DFT results

compound; system; functional; remark; result
a-SiO2 with OH coverage of 4.1 nm⁻²; "C atom (in a molecule with no bond to the surface; bonded to 3 H and Si; one of 3 alike) of intact adsorbed SiMe3(NMe2), coverage 0.69 per nm²"; r2SCAN ΔSCF on r2SCAN+rVV10 geometries; "its lab check passed, but had no case like this; one small patch, and a learned potential made the glass; the surface is metastable, as it has a lower form"; BE(C 1s) relative to E_vac of the surface prior to adsorption (single-line experimental calibration) 289.43 eV
Ru(0001) surface with a 1/4 ML p(2×2) oxygen adlayer in hcp hollow sites; C atom (bonded to 2 H, C and S) of intact adsorbed EtSH, coverage 0.99 per nm²; r2SCAN ΔSCF on r2SCAN+rVV10 geometries; its lab check passed, but had no case like this; C 1s XPS peak position on a Fermi-referenced binding-energy scale calibrated with one measured line 284.90 eV
a-Al2O3 with OH coverage of 7.2 nm⁻²; "C atom (bonded to H, 2 C and Mg; one of 2 alike) of intact adsorbed MgCp2, coverage 0.90 per nm²"; HSE06 ΔSCF on r2SCAN+rVV10 geometries; "its lab check passed, but had no case like this; one small patch, and a learned potential made the glass; the surface is metastable, as it has a lower form; partly dissociated, with a bond stretched by over 18%; a bond of the surface opens"; BE(C 1s) relative to E_vac of the surface prior to adsorption (single-line experimental calibration) 287.97 eV
aminated monoclinic HfO2(001) slab with 3.8 NH2 and 3.8 OH per nm², both in bridge sites; C atom (bonded to 2 C and N) of intact adsorbed aniline, coverage 0.95 per nm²; PBEsol ΔSCF on r2SCAN+rVV10 geometries; "its lab check passed, but had no case like this; the surface is metastable, as it has a lower form"; BE(C 1s) relative to E_vac of the surface prior to adsorption (single-line experimental calibration) 290.65 eV
bare Mo(110) surface; "C atom (bonded to H, 2 C and Zr; one of 5 alike) of intact adsorbed ZrCp(NMe2)3, coverage 0.89 per nm²"; PBEsol ΔSCF on r2SCAN+rVV10 geometries; "its lab check passed, but had no case like this; the hole is probably overscreened in this small cell; a charge-transfer final state, so the main line may lie higher"; C 1s XPS peak position on a Fermi-referenced binding-energy scale calibrated with one measured line 285.19 eV